Computed values

| formula | space group | case | functional | remark | surface energy [J/m2] |
|---|---|---|---|---|---|
| PtNiSi | F-43m, cubic | (110) slab, 9.8 Å film | DFT (PBE) | - | 1.43 |
| K2NaCl3 | I4/mmm | (110) surface, 9.3 Å film | DFT-LDA | doubtful: it includes the strain energy of another functional's geometry | 0.19 |
| MgSnAs<sub>2</sub> | R3m, rhombohedral | (11-20) slab, 8.7 Å film | SevenNet-l3i5 (machine-learned potential) | - | 0.40 |
| KSbS<sub>2</sub> | C2/c, monoclinic | (001) slab, 5.8 Å film | DFT-LDA | - | 0.26 |
| BiSbTe4 | C2/m | (010) surface, 6.9 Å film | PET-OMAD-S (machine-learned potential) | - | 0.35 |
| w-BN | P6<sub>3</sub>mc, hexagonal | (10-10) slab, 15.5 Å film | PET-OMat-S (machine-learned potential) | - | 2.07 |
| Pd<sub>4</sub>S | P-42<sub>1</sub>c, tetragonal | (100) slab, 10.4 Å film | CHGNet 0.3.0 (machine-learned potential) | - | 0.67 |
| Hf3Co2Ge3 | Cmcm | (001) surface, 13.2 Å film | DFT (r2SCAN) | doubtful: it includes the strain energy of another functional's geometry | 1.77 |
| ordered Zr<sub>0.5</sub>Hf<sub>0.5</sub>Si | P2<sub>1</sub>/m, monoclinic | (010) slab, 7.5 Å film | PET-OMAD-S (machine-learned potential) | - | 2.00 |
| ordered In<sub>0.75</sub>Ga<sub>0.25</sub>Sb | Cm, monoclinic | (010) slab, 4.6 Å film | DFT-LDA | doubtful: it includes the strain energy of another functional's geometry | 0.44 |
| LaNiSi2 | Cmcm | (001) surface, 4.1 Å film | DFT-LDA | doubtful: it includes the strain energy of another functional's geometry | 1.64 |
| RuCoAl<sub>2</sub> | P4/mmm, tetragonal | (110) slab, 8.2 Å film | DFT-LDA | doubtful: it includes the strain energy of another functional's geometry | 2.59 |
| CePt<sub>2</sub>Si<sub>2</sub> | P4/nmm, tetragonal | (100) slab, 8.4 Å film | DFT (PBEsol) | - | 1.57 |
| quartz-type GeO<sub>2</sub> | - | (0001) slab, 7.6 Å film | PET-OMAD-S (machine-learned potential) | - | 0.87 |
| Li<sub>3</sub>GaAl<sub>2</sub>O<sub>6</sub> | C2/m, monoclinic | (100) slab, 13.0 Å film | SevenNet-0 (machine-learned potential) | - | 1.82 |
| Ti<sub>4</sub>CN<sub>3</sub> | P4/mmm, tetragonal | (110) slab, 8.5 Å film | PET-OMat-S (machine-learned potential) | - | 1.16 |